First-principles data

r2SCAN+rVV10 run on HfSnO3 (space group R-3) finished: vibrational free energy (50 K) = 58 meV/atom, vibrational free energy (100 K) = 55 meV/atom, vibrational free energy (200 K) = 43 meV/atom, vibrational free energy (298 K) = 22 meV/atom, vibrational free energy (600 K) = -78 meV/atom, vibrational free energy (1000 K) = -267 meV/atom
DFT-r2SCAN run on CeN2Sr (space group R-3m) finished: vibrational free energy (50 K) = 42 meV/atom, vibrational free energy (100 K) = 40 meV/atom, vibrational free energy (200 K) = 25 meV/atom, vibrational free energy (298 K) = 1 meV/atom, vibrational free energy (600 K) = -113 meV/atom, vibrational free energy (1000 K) = -323 meV/atom
DFT-r2SCAN run on AgB2S4O16 (space group P-1) finished: vibrational free energy (50 K) = 106 meV/atom, vibrational free energy (100 K) = 104 meV/atom, vibrational free energy (200 K) = 96 meV/atom, vibrational free energy (298 K) = 82 meV/atom, vibrational free energy (600 K) = 12 meV/atom, vibrational free energy (1000 K) = -129 meV/atom
DFT-r2SCAN run on Ba3N2OZn (space group P4/mmm) finished: vibrational free energy (50 K) = 36 meV/atom, vibrational free energy (100 K) = 31 meV/atom, vibrational free energy (200 K) = 9 meV/atom, vibrational free energy (298 K) = -22 meV/atom, vibrational free energy (600 K) = -160 meV/atom, vibrational free energy (1000 K) = -401 meV/atom